DFT results

orthorhombic Ba2 Co1 Cu2 O7 Y1 [Pmmm] by r²SCAN+U shifted to the HSE06 gap => calculated blueshift of the absorption onset from the bandgap 0.54 eV, threshold energy for direct absorption of 10 per micrometer 2.38 eV, linear absorption coefficient (direct transitions, 589 nm) 2.4 per μm, η_max of an ideal 0.5 μm thick solar cell (direct transitions only) 15.5 %
TlCuHfSeS2 [Cmcm] by r²SCAN shifted to the HSE06 gap => calculated blueshift of the absorption onset from the bandgap 0.23 eV, threshold energy for direct absorption of 10 per micrometer 2.79 eV, linear absorption coefficient (direct transitions, 589 nm) 2.7 per μm, η_max of an ideal 0.5 μm thick solar cell (direct transitions only) 23.3 %
monoclinic Bi1 La1 Se3 [P21/m] by r²SCAN shifted to the HSE06 gap + SOC => calculated blueshift of the absorption onset from the bandgap 0.02 eV, threshold energy for direct absorption of 10 per micrometer 1.74 eV, linear absorption coefficient (direct transitions, 589 nm) 21 per μm, η_max of an ideal 0.5 μm thick solar cell (direct transitions only) 25.9 %
monoclinic Ga1 Rh1 Se3 [P21/m] by r²SCAN+rVV10 shifted to the HSE06 gap => calculated blueshift of the absorption onset from the bandgap 0.26 eV, threshold energy for direct absorption of 10 per micrometer 1.85 eV, linear absorption coefficient (direct transitions, 589 nm) 10 per μm, η_max of an ideal 0.5 μm thick solar cell (direct transitions only) 24.5 %
monoclinic F2 Mn3 O4 [P21/c] by r²SCAN+U shifted to the HSE06 gap => calculated blueshift of the absorption onset from the bandgap 0.14 eV, threshold energy for direct absorption of 10 per micrometer 2.00 eV, linear absorption coefficient (direct transitions, 589 nm) 29 per μm, η_max of an ideal 0.5 μm thick solar cell (direct transitions only) 23.7 %
triclinic Cu1 F2 Se6 [P-1] by r²SCAN+rVV10 shifted to the HSE06 gap => calculated blueshift of the absorption onset from the bandgap 0.15 eV, threshold energy for direct absorption of 10 per micrometer 1.92 eV, linear absorption coefficient (direct transitions, 589 nm) 11 per μm, η_max of an ideal 0.5 μm thick solar cell (direct transitions only) 25.1 %
orthorhombic Bi3 Cs1 S5 [Pnma] by r²SCAN shifted to the HSE06 gap + SOC => calculated blueshift of the absorption onset from the bandgap 0.10 eV, threshold energy for direct absorption of 10 per micrometer 1.91 eV, linear absorption coefficient (direct transitions, 589 nm) 16 per μm, η_max of an ideal 0.5 μm thick solar cell (direct transitions only) 27.0 %
monoclinic Ge1 Nb2 Se4 [P21/c] by r²SCAN+rVV10 shifted to the HSE06 gap => calculated blueshift of the absorption onset from the bandgap 0.12 eV, threshold energy for direct absorption of 10 per micrometer 0.80 eV, linear absorption coefficient (direct transitions, 589 nm) 17 per μm, η_max of an ideal 0.5 μm thick solar cell (direct transitions only) 2.0 %
monoclinic Ba2 Co1 N2 [C2/m] by r²SCAN shifted to the HSE06 gap => calculated blueshift of the absorption onset from the bandgap 0.35 eV, threshold energy for direct absorption of 10 per micrometer 1.69 eV, linear absorption coefficient (direct transitions, 589 nm) 22 per μm, η_max of an ideal 0.5 μm thick solar cell (direct transitions only) 24.7 %
monoclinic I4 Sn1 Yb1 [P2/m] by r²SCAN+rVV10 shifted to the HSE06 gap => calculated blueshift of the absorption onset from the bandgap 0.13 eV, threshold energy for direct absorption of 10 per micrometer 3.31 eV, linear absorption coefficient (direct transitions, 589 nm) 0.00 per μm, η_max of an ideal 0.5 μm thick solar cell (direct transitions only) 11.3 %
monoclinic Ce1 Rb2 Sc2 Se6 [C2/m] by r²SCAN+rVV10 shifted to the HSE06 gap => calculated blueshift of the absorption onset from the bandgap 0.40 eV, threshold energy for direct absorption of 10 per micrometer 2.53 eV, linear absorption coefficient (direct transitions, 589 nm) 0.12 per μm, η_max of an ideal 0.5 μm thick solar cell (direct transitions only) 14.0 %
monoclinic Ga1 In1 S3 [C2/m] by r²SCAN+rVV10 shifted to the HSE06 gap => calculated blueshift of the absorption onset from the bandgap 0.20 eV, threshold energy for direct absorption of 10 per micrometer 3.05 eV, linear absorption coefficient (direct transitions, 589 nm) 0.00 per μm, η_max of an ideal 0.5 μm thick solar cell (direct transitions only) 12.5 %
Rb2PbI2Br2 [I4/mmm] by r²SCAN+rVV10 shifted to the HSE06 gap => calculated blueshift of the absorption onset from the bandgap 0.00 eV, threshold energy for direct absorption of 10 per micrometer 3.54 eV, linear absorption coefficient (direct transitions, 589 nm) 0.00 per μm, η_max of an ideal 0.5 μm thick solar cell (direct transitions only) 9.8 %
monoclinic As1 H1 Rb2 Zn1 [P21/m] by r²SCAN+rVV10 shifted to the HSE06 gap => calculated blueshift of the absorption onset from the bandgap 0.16 eV, threshold energy for direct absorption of 10 per micrometer 2.63 eV, linear absorption coefficient (direct transitions, 589 nm) 0.00 per μm, η_max of an ideal 0.5 μm thick solar cell (direct transitions only) 12.0 %
tetragonal As1 Cs1 Mn1 [P4/nmm] by r²SCAN+rVV10 shifted to the HSE06 gap => calculated blueshift of the absorption onset from the bandgap 0.15 eV, threshold energy for direct absorption of 10 per micrometer 2.46 eV, linear absorption coefficient (direct transitions, 589 nm) 3.9 per μm, η_max of an ideal 0.5 μm thick solar cell (direct transitions only) 25.2 %
tetragonal Al1 Bi1 Ni2 Ti2 [I-42d] by r²SCAN shifted to the HSE06 gap + SOC => calculated blueshift of the absorption onset from the bandgap 0.34 eV, threshold energy for direct absorption of 10 per micrometer 1.32 eV, linear absorption coefficient (direct transitions, 589 nm) 64 per μm, η_max of an ideal 0.5 μm thick solar cell (direct transitions only) 17.1 %